{"formula": "rhombohedral Ga7P3AsSb3", "sg": "R3m", "xc": "GGA-PBEsol", "theoretical band gap [eV]": 0.00}
{"formula": "monoclinic ordered Cd0.5Hg0.5Se0.25S0.25Te0.5", "sg": "Pm", "xc": "CAM-B3LYP", "theoretical band gap [eV]": 2.86}